monoclinic HfO2 (P21/c), Si on Hf's site, charge -1, spin 1/2, about C1 symmetry, nucleus: O with 3 Hf at 2.07 to 2.13 Å, 2.76 Å from the atom with the most spin by r²SCAN on HSE06 geometries -> electric quadrupole interaction constant eQV_zz/h of O-17 0.89 MHz, N↑ − N↓ in the atom's Voronoi cell 0.050 electrons
α-quartz SiO2 (P3221), interstitial C, charge +1, spin 1/2, about C1 symmetry, nucleus: O with 2 Si at 1.58 to 1.64 Å, 3.03 Å from the atom with the most spin by r²SCAN on HSE06 geometries (remark: a lower, rearranged state exists) -> electric quadrupole interaction constant eQV_zz/h of O-17 -5.15 MHz, N↑ − N↓ in the atom's Voronoi cell 0.024 electrons